DFT results

Task: estimate the DFT (r2SCAN) result for Al2IrO6 [Pnnm].
Answer: magnetic moment per atom 0.00 Bohr magnetons per atom

Q: What does DFT (r2SCAN) give for KSi3As3 [Pbam]?
A: The magnetic moment per atom is 0.00 Bohr magnetons per atom.

Q: What does r2SCAN+rVV10 give for NaCaP [F-43m]?
A: The magnetic moment per atom is 0.00 Bohr magnetons per atom.

Task: estimate the r2SCAN+rVV10 result for Te4O9 [R-3].
Answer: magnetic moment per atom 0.00 Bohr magnetons per atom

Task: estimate the DFT (r2SCAN) result for SrY2F8 [C2/m].
Answer: magnetic moment per atom 0.00 Bohr magnetons per atom

Task: estimate the DFT (r2SCAN) result for Rh3Ga [I4/mmm].
Answer: magnetic moment per atom 0.00 Bohr magnetons per atom

Task: estimate the DFT (r2SCAN) result for RbZn4As3 [P4/mmm].
Answer: magnetic moment per atom 0.00 Bohr magnetons per atom

Q: What does r2SCAN+rVV10 give for Ag3HfTe4 [P-43m]?
A: The magnetic moment per atom is 0.00 Bohr magnetons per atom.

Task: estimate the DFT (r2SCAN) result for MgTiRh [P4/nmm].
Answer: magnetic moment per atom 0.00 Bohr magnetons per atom

Q: What does DFT (r2SCAN) give for LiFeAlH6 [P6_3]?
A: The magnetic moment per atom is 0.00 Bohr magnetons per atom.

Task: estimate the DFT (r2SCAN) result for TaWO5 [P-1].
Answer: magnetic moment per atom 0.00 Bohr magnetons per atom

Task: estimate the DFT (r2SCAN) result for AgGaSeS [Cc].
Answer: magnetic moment per atom 0.00 Bohr magnetons per atom

Q: What does DFT (r2SCAN) give for ScCu4In [F-43m]?
A: The magnetic moment per atom is 0.00 Bohr magnetons per atom.

Task: estimate the r2SCAN+U result for Li2VF6 [P4_2/mnm] (remark: the magnetic order is undecided).
Answer: magnetic moment per atom 0.11 Bohr magnetons per atom

Q: What does DFT (r2SCAN) give for ZrNb2C2 [R-3m]?
A: The magnetic moment per atom is 0.00 Bohr magnetons per atom.

Task: estimate the DFT (r2SCAN) result for stannite Cu2CdSiTe4 [I-42m].
Answer: magnetic moment per atom 0.00 Bohr magnetons per atom

Task: estimate the DFT (r2SCAN) result for Hf5CuSn3 [P6_3/mcm].
Answer: magnetic moment per atom 0.00 Bohr magnetons per atom

Task: estimate the DFT (r2SCAN) result for CeRhGe [Pnma].
Answer: magnetic moment per atom 0.00 Bohr magnetons per atom

Q: What does DFT (r2SCAN) give for Ti3Zn2Ga [P4/mmm] (remark: the magnetic order is undecided)?
A: The magnetic moment per atom is 0.00 Bohr magnetons per atom.

Q: What does DFT (r2SCAN) give for CaZn3Pt4O12 [Im-3]?
A: The magnetic moment per atom is 0.00 Bohr magnetons per atom.

Task: estimate the r2SCAN+rVV10 result for KMgPO4·H2O [Pc].
Answer: magnetic moment per atom 0.00 Bohr magnetons per atom

Task: estimate the DFT (r2SCAN) result for TbNi12B6 [R-3m] (remark: 4f moments left out).
Answer: magnetic moment per atom 0.00 Bohr magnetons per atom

Q: What does hybrid DFT (HSE06) give for Er2OS2 [P2_1/c] (remark: 4f moments left out)?
A: The magnetic moment per atom is 0.00 Bohr magnetons per atom.

Q: What does DFT (r2SCAN) give for Ni2InSbO6 [R3]?
A: The magnetic moment per atom is 0.00 Bohr magnetons per atom.